Crystal & System & Functional & Remark & Isotropic hyperfine parameter a for zirconium-91 [MHz] \\
\hline
baddeleyite (ZrO$_2$) & chlorine substituting for oxygen (Cl$_\text{O}$), charge +2, spin 1/2, on the O site with 3 Zr at a mean 2.09 Å, about C1 symmetry, nucleus: Zr with 6 O at 2.03 to 2.20 Å and 1 Cl at 2.48 Å, 4.2 Å from the atom with the most spin & r2SCAN on HSE06 geometries & this charge is never the stable one; the isotropic part is numerically unsure by about 3 MHz; the isotropic part lacks core polarization; in a test radical the isotropic part was over 25% off the all-electron value & 2.57 \\